| compound | system | method | remark | excess stress per face along the cell's 5.18 Å edge (positive if tensile) [N/m] | excess stress per face perpendicular to the cell's 5.18 Å edge (positive if tensile) [N/m] | magnitude of the shear excess stress per face along the cell's 5.18 Å edge [N/m] |
|---|---|---|---|---|---|---|
| a free-standing (100) film of 8 cation layers cut from tetragonal (P42/nmc) Hf0.5Zr0.5O2 | indexed on a 3.6 × 3.6 × 5.2 Å cell, Hf and Zr in alternate planes, with 1 × (O replaced by NH) on each face per 37 Å² cell | r2SCAN+rVV10 | not checked against measurements; the film left that phase as it relaxed, and what it became depends on the search | -7.41 | 9.41 | 0.12 |